First-principles data

formula, symmetry, functional, remark, ΔE_mix vs. Cm Ga₄Al₂N₄SbP and Cm Ga₄In₂N₄SbP [meV/atom]
Ga₄AlInN₄SbP, Cm, PET-OMat-S (machine-learned potential), doubtful: the cell and its end members may not have kept one structure, 37.47